At the DFT-PBEsol level, the (110) surface of SrScCuTe3 (Cmcm) (4.0 Å film) shows an electron affinity of 3.89 eV.
According to DFT (LDA), an ultrathin sheet of bismuth telluride (Bi2Te3) (R3m, #160) (1 ML) has an electron affinity of 4.66 eV. As measured, Bi2Te3 (R-3m) has an electron affinity of 5.2 eV.
According to DFT-HSE06, the (010) face of AgInSeTe (Cc, #9) (film thickness 4.4 Å) has an electron affinity of 3.68 eV.
At the vdW-DF-cx level, the (110) face of BaI2O6 (C2/c, #15) (film thickness 12.3 Å) shows an electron affinity of 2.62 eV.
At the HISS level, the (10-10) surface of CsMnBr3 (P63/mmc) (6.5 Å film) (remark: not the ground state) shows an electron affinity of 1.47 eV.
At the DFT-HSE06 level, the (001) face of Ba2MgO3 (C2/c, #15) (film thickness 12.5 Å) shows an electron affinity of 1.12 eV.
According to DFT-HSE06, a (100) surface slab of ordered In0.5Ga0.5N (~8 Å slab cut parallel to the {11-20} planes of the hexagonal parent structure) has an electron affinity of 4.26 eV.
At the GAM level, an ultrathin sheet of AlBiSe (P2_1/m, #11) (1 ML) shows an electron affinity of 3.00 eV.
According to DFT (LDA), the (11-20) face of ordered Ga0.6Al0.4P0.4Sb0.6 (R3m, #160) (film thickness 8.3 Å) has an electron affinity of 4.23 eV.
At the DFT-r2SCAN level, the (110) face of In2GaAs3 (C222_1, #20) (film thickness 11.3 Å) shows an electron affinity of 3.83 eV.
At the DFT-r2SCAN level, F substituting for O (next to 2 Ge and 1 Pd) in a sheet of Pd2GeO6 (1 in 30) shows an electron affinity of 6.38 eV.
At the SCAN+rVV10 level, a sheet of Sn2SSe3 (P-1) (1 layer) shows an electron affinity of 5.26 eV.
According to DFT (LDA), a sheet of Mo2STe3 (C2/m) (3 layers) (remark: doubtful) has an electron affinity of 4.53 eV.
According to HISS, the (010) surface of In2Ga3AsSb4 (Imm2) (8.8 Å film) has an electron affinity of 4.00 eV.
At the r2SCAN+D3(BJ) level, the (110) surface of CdCN2 (I-42d) (10.3 Å film) shows an electron affinity of 3.60 eV.
According to DFT-PBEsol, the (010) surface of TbTaO4 (C2/c) (5.5 Å film) has an electron affinity of 5.19 eV.
At the HSEsol level, the (11-20) face of RbLaSe2 (R-3m, #166) (film thickness 17.6 Å) shows an electron affinity of 2.11 eV.
At the HISS level, the (11-20) face of NaYTl2Cl6 (R-3, #148) (film thickness 3.8 Å) shows an electron affinity of 2.91 eV.
At the DFT-r2SCAN level, an ultrathin sheet of MgMn2Cl6 (C2/m, #12) (2-layer stack) (remark: not the ground state) shows an electron affinity of 3.90 eV.
At the DFT-r2SCAN level, the (11-20) face of ordered Cd0.2Hg0.8Se0.4Te0.6 (R3m, #160) (film thickness 4.5 Å) shows an electron affinity of 3.85 eV.
According to DFT-HSE06, the (010) face of ordered InCl0.6I0.4 (C2/m, #12) (film thickness 7.2 Å) (remark: doubtful: the cell's symmetry or starting geometry may have kept it from a lower structure) has an electron affinity of 3.61 eV.
According to HISS+SOC, a sheet of Mg2SeI2 (P-3m1) (2 layers) has an electron affinity of 3.17 eV.
According to HISS, the (100) face of PbSn4S5 (I4, #79) (film thickness 4.6 Å) has an electron affinity of 3.91 eV.
According to PBEsol+D3, the (100) face of BeZn2Te3 (Imm2, #44) (film thickness 10.4 Å) has an electron affinity of 3.21 eV.
According to DFT-r2SCAN, the (111) face of fluorite-type radium fluoride (film thickness 11.0 Å) has an electron affinity of 0.97 eV.
At the DFT-HSE06 level, the (100) surface of YWN3 (Ama2) (5.6 Å film) shows an electron affinity of 2.19 eV.
According to DFT-PBEsol, the (110) face of strontium pyrophosphate (Sr2P2O7) (C2/m, #12) (film thickness 11.4 Å) has an electron affinity of 1.20 eV.
At the DFT-r2SCAN level, the (100) face of Cs2VOF5 (I4mm, #107) (film thickness 9.3 Å) shows an electron affinity of 4.97 eV.
At the DFT-PBEsol level, the (110) face of K2NaCrH6 (Fm-3m, #225) (film thickness 8.5 Å) shows an electron affinity of 2.58 eV.
At the DFT-PBEsol level, the (001) face of KGeTe3 (P-1, #2) (film thickness 13.0 Å) shows an electron affinity of 3.20 eV.
According to optB88-vdW, an ultrathin sheet of InGa2Te2Se (Cm, #8) (1 ML) has an electron affinity of 3.66 eV.
At the DFT (LDA) level, a (11-20) surface slab of potassium hexafluoroiridate(V) (KIrF6) (thickness: approx. 8 Å, indexing: ordered cell, substitution: Br for outermost F) shows an electron affinity of 5.79 eV.